First-principles data

Calculations on CaLa4Ag5 in P4/mmm with DFT (r2SCAN) yield a cell length a of 3.788 Å, a cell parameter along the c axis of 19.02 Å, a D_calc of 6.906 g cm⁻³, an average nearest-neighbor distance ⟨dNN⟩ of 3.280 Å and a minimum atomic pair distance r_min of 3.246 Å.
With hybrid DFT (HSE06), we obtain for Na replacing Ag in silver aluminium sulfide in P3m1, No. 156 (25% Na substitution) a cell length a of 3.532 Å, a cell parameter along the c axis of 6.903 Å, an average distance from the dopant site to its 4 nearest neighbors of 2.697 Å and a change in average atomic volume of 1.391 %.
Calculations on Al8PAs5Sb2 in Cm with DFT (r2SCAN) yield a cell length a of 26.81 Å, a cell parameter along the b axis of 4.083 Å and a cell parameter along the c axis of 7.079 Å.
Calculations on V2Ti3ZrSi6 in Pm, No. 6 with DFT (r2SCAN) yield a cell length a of 4.212 Å, a cell parameter along the b axis of 3.850 Å and a cell parameter along the c axis of 10.66 Å.
Calculations on Cl substituting for S (site 2 of 2) in Cd2Zn2S3Se in Fmm2 (1 in 12) with DFT (r2SCAN) yield a cell length a of 7.995 Å, a cell parameter along the b axis of 8.097 Å, a cell parameter along the c axis of 11.66 Å, an average distance from the dopant site to its 4 nearest neighbors of 2.673 Å and a change in average atomic volume of 2.084 %.
Calculations on Sc5Pd4Si6 in C2/m with DFT (r2SCAN) yield a cell length a of 13.79 Å, a cell parameter along the b axis of 9.465 Å and a cell parameter along the c axis of 3.984 Å.
With DFT (r2SCAN), we obtain for Chevrel-phase Mo6KS8 a cell length a of 9.335 Å and a cell parameter along the c axis of 11.70 Å. Experiment gives it a = 9.24, c = 11.57 Å (rhombohedral, hexagonal axes).
Calculations on Fe replacing Ni in NiYLa2 in P4mm, No. 99 (1-in-8 replacement) with DFT (r2SCAN) yield a cell length a of 3.497 Å, a cell parameter along the c axis of 9.357 Å, an average distance from the dopant site to its 8 nearest neighbors of 2.946 Å and a change in average atomic volume of -0.353 %.
Calculations on vanadium monoxide in P4/nmm, No. 129 with DFT (PBEsol) yield a cell length a of 2.790 Å, a cell parameter along the c axis of 4.470 Å, a D_calc of 6.390 g cm⁻³, an average nearest-neighbor distance ⟨dNN⟩ of 2.035 Å and a minimum atomic pair distance r_min of 2.035 Å. In experiments on VO (rock-salt, Fm-3m), the density is 5.758 g/cm³ (287 K).
With DFT (r2SCAN), we obtain for Ba2YbTaO6 in I4/mmm a cell length a of 5.945 Å and a cell parameter along the c axis of 8.408 Å.
Calculations on Pd replacing Au in AuBe12 in I4/mmm, No. 139 (1-in-4 replacement) with DFT (r2SCAN) yield a cell length a of 7.302 Å, a cell parameter along the c axis of 4.243 Å, an average distance from the dopant site to its 20 nearest neighbors of 2.695 Å and a change in average atomic volume of -0.970 %.
Calculations on ScYSb2 in P-3m1, No. 164 with DFT (r2SCAN) yield a cell length a of 4.256 Å, a cell parameter along the c axis of 7.227 Å, a D_calc of 5.529 g cm⁻³, an average nearest-neighbor distance ⟨dNN⟩ of 3.019 Å and a minimum atomic pair distance r_min of 2.986 Å.
Calculations on Sr5Si2As in I4/mcm, No. 140 with DFT (r2SCAN) yield a cell length a of 8.136 Å and a cell parameter along the c axis of 15.31 Å.
With DFT (r2SCAN), we obtain for Mo replacing Cr in Ir5CrSc2B2 in P4/mbm, No. 127 (1-in-4 replacement) a cell length a of 9.344 Å, a cell parameter along the c axis of 3.098 Å, an average distance from the dopant site to its 8 nearest neighbors of 2.636 Å and a change in average atomic volume of 0.960 %.
Calculations on Bi replacing Te (site 3 of 3) in Hg5SSeTe3 in Cm, No. 8 (1-in-9 replacement) with DFT (PBEsol) yield a cell length a of 7.718 Å, a cell parameter along the b axis of 4.469 Å, a cell parameter along the c axis of 18.59 Å, an average distance from the dopant site to its 4 nearest neighbors of 2.794 Å and a change in average atomic volume of 0.482 %.
With DFT (r2SCAN), we obtain for MgHfZrZn in P4mm a cell length a of 3.135 Å and a cell parameter along the c axis of 8.214 Å.
Calculations on Cr replacing Si in magnesium orthosilicate in Cmc2_1, No. 36 (1-in-6 replacement) with hybrid DFT (HSE06) yield a cell length a of 2.775 Å, a cell parameter along the b axis of 9.404 Å, a cell parameter along the c axis of 9.403 Å, an average distance from the dopant site to its 6 nearest neighbors of 1.909 Å and a change in average atomic volume of 1.407 %.
With DFT (r2SCAN), we obtain for ZrSnS2Se2 in Cm a cell length a of 13.28 Å, a cell parameter along the b axis of 7.518 Å and a cell parameter along the c axis of 7.439 Å.
With DFT (r2SCAN), we obtain for PbO2 in C2/m a cell length a of 15.58 Å, a cell parameter along the b axis of 3.396 Å, a cell parameter along the c axis of 5.018 Å, a D_calc of 9.011 g cm⁻³, an average nearest-neighbor distance ⟨dNN⟩ of 2.164 Å and a conventional unit cell angle β of 95.16 deg. Measurements on PbO2 (β, P42/mnm) find a density of 9.375 g/cm³ (single crystal).
With DFT (r2SCAN), we obtain for Hf replacing Zr (site 2 of 2) in ordered Zr0.8Ti0.2N in R-3m, No. 166 (25% Hf substitution) a cell length a of 3.193 Å, a cell parameter along the c axis of 38.98 Å, an average distance from the dopant site to its 6 nearest neighbors of 2.230 Å and a change in average atomic volume of -0.887 %.
Calculations on O substituting for S (site 4 of 4) in Y2MnS4 in Cmc21 (1 in 16) with DFT (r2SCAN) (remark: not the ground state) yield a cell length a of 3.757 Å, a cell parameter along the b axis of 12.38 Å, a cell parameter along the c axis of 12.73 Å and a change in average atomic volume of -2.049 %.
Calculations on Ca4AuSnN2 in Amm2 with DFT (r2SCAN) yield a cell length a of 4.935 Å, a cell parameter along the b axis of 3.544 Å, a cell parameter along the c axis of 19.18 Å, a D_calc of 4.988 g cm⁻³, an average nearest-neighbor distance ⟨dNN⟩ of 2.477 Å and a minimum atomic pair distance r_min of 2.379 Å.
Calculations on YSc3Ni4 in R-3m with DFT (r2SCAN) yield a cell length a of 4.464 Å, a cell parameter along the c axis of 23.09 Å, a D_calc of 5.733 g cm⁻³, an average nearest-neighbor distance ⟨dNN⟩ of 2.676 Å and a minimum atomic pair distance r_min of 2.567 Å.
With DFT (r2SCAN), we obtain for SrRuIr2Ga4 in R-3m a cell length a of 4.213 Å and a cell parameter along the c axis of 27.59 Å.